formula  space group  theory  result  measured
ZnB12C2  Imma, #74  r²SCAN  density 3.36 g/cm³; energy above competing phases 71 meV/atom; cohesive energy 6.09 eV/atom  -
Hg2Ta3Se6  P3m1  GGA-PBEsol  density 9.39 g/cm³; energy above competing phases 28 meV/atom; states at Fermi level 0.75 per eV per atom  -
Al2Mg4Te7  P2_1, #4  r²SCAN  density 3.98 g/cm³; energy above competing phases 21 meV/atom; cohesive energy 3.16 eV/atom  -
Ti5Sb3  P6_3/mcm, #193  r²SCAN  density 6.61 g/cm³; energy above competing phases 18 meV/atom; cohesive energy 4.43 eV/atom; states at Fermi level 0.69 per eV per atom  -
Cr3C2N  P-62m, #189  r²SCAN  density 6.66 g/cm³; energy above competing phases 117 meV/atom; cohesive energy 5.25 eV/atom; states at Fermi level 0.37 per eV per atom  -
B2 CuLu  -  r²SCAN+rVV10  density 10.58 g/cm³; energy above competing phases -52 meV/atom; cohesive energy 4.64 eV/atom; states at Fermi level 0.46 per eV per atom  -
LiCaFeAs2  Cccm  r²SCAN  density 4.38 g/cm³; energy above competing phases 48 meV/atom; cohesive energy 3.58 eV/atom; states at Fermi level 0.13 per eV per atom  -
BSe  R-3m, #166  optB86b-vdW  density 4.57 g/cm³; energy above competing phases 13 meV/atom  -
NbB2  I4_1/amd, #141  r²SCAN  density 6.88 g/cm³; energy above competing phases 19 meV/atom; cohesive energy 7.01 eV/atom; states at Fermi level 0.33 per eV per atom  NbB2 (P6/mmm): cohesive energy = 480.3 kcal/mol, or 6.943 eV per atom (derived from the formation enthalpy); NbB2 (hexagonal, P6/mmm): density = 6.97 g/cm³
CuNiDySi2  I-4m2, #119  r²SCAN  density 7.52 g/cm³; energy above competing phases 5 meV/atom; states at Fermi level 0.36 per eV per atom  -
GdBO3  R-3c, #167  r²SCAN  density 5.78 g/cm³; energy above competing phases 43 meV/atom; cohesive energy 7.01 eV/atom  -
InZr2N  P6_3/mmc, #194  r²SCAN  density 7.40 g/cm³; energy above competing phases -18 meV/atom; cohesive energy 5.87 eV/atom; states at Fermi level 0.40 per eV per atom  density = 7.53 g/cm³ (hexagonal, X-ray density)
Hf2CH2  P-3m1, #164  r²SCAN  density 12.14 g/cm³; energy above competing phases -137 meV/atom; cohesive energy 5.93 eV/atom; states at Fermi level 0.11 per eV per atom  -
RhIn3  P63/mmc  GGA-PBEsol  density 9.18 g/cm³; states at Fermi level 0.386 per eV per atom  -
Al3AgAs2Se2  P-4m2, #115  r²SCAN  density 4.34 g/cm³; energy above competing phases 19 meV/atom; cohesive energy 3.72 eV/atom  -
Sn5Ag3P6  I-43m, #217  r²SCAN  density 5.62 g/cm³; energy above competing phases 19 meV/atom; cohesive energy 3.27 eV/atom  -